Calculated properties

α-cristobalite SiO2(101) with 4.9 single silanols per nm², etch step (*O)2Si(OH)2 + H2O(g) → (*O)Si(OH)3 + *OH (H2O breaking the Si-O back bond, with a neighbouring group of the surface as the proton's relay; once the site has reacted with 1 H2O), 1.63 nm² cell / HSE06-D3(BJ)//r²SCAN+rVV10 (remark: r2SCAN+rVV10 missed its lab check on barriers; a higher saddle may lie on the way) / activation energy from the adsorbed state 2.05 eV / transition-state energy relative to the separated reactants 1.37 eV / Ea,rev 1.44 eV